adsorbed SiH2Cl2 on bare Ru(10-10), 1.09 intact molecules per nm² | rev-vdW-DF2 (remark: at best metastable, as a reacted form is lower in r2SCAN+rVV10) | shortest Cl_ads–Ru_surf bond distance 2.55 angstrom